Calculated properties

GeSiCSn (space group Pmm2); GGA-PBEsol; lattice constant a 3.145 Å; lattice constant b 4.047 Å; lattice constant c 5.639 Å; density 5.354 g/cm³; mean distance to the nearest neighbour 2.107 Å
MgZn₃O₄ (space group P3m1); GGA-PBEsol (remark: without LO-TO splitting); highest zone-center phonon 583 cm-1
WMo₃ (space group Cmmm), -3% strain applied along the [010] axis; EAM (force field) (remark: without LO-TO splitting); highest zone-center phonon 274 cm-1
h-BN (space group P63/mmc), +1% uniaxial strain along [11-20]; rev-vdW-DF2; energy relative to the unstrained cell 2.273 meV/atom; uniaxial stress, positive in tension 8.141 GPa
Bi₂FeAlO₆ (space group R3), biaxial ε∥ = +2.4%, (112̄0) plane; GGA-PBE (remark: doubtful); hole mass (harmonic mean over directions) 2.355 m_e
Ge₂VSbTe₅ (space group P3m1); HSEsol; magnetic moment 0.22 μB/atom
Sr₂HfTiO₆ (space group P4/mmm), -1.2% strain applied along the [001] axis; GGA-PBEsol; volume 12.7 Å³/atom
Co₃Ni (space group Pm3̄m); EAM (force field); energy relative to the P2/m structure 54.96 meV/atom